- RbErS2(0001) (R-3m)/ZrO2(111) (Fm-3m) stack: r2SCAN+rVV10 interfacial work of separation 0.190 J/m², shortest distance across the interface 3.02 Å, potential step due to the interface dipole -1.11 eV
- Fm-3m Ni(100) on P4/nmm Ba2OTe(001): r2SCAN+rVV10 (remark: this method failed a lab check: work of separation) interfacial work of separation 1.10 J/m²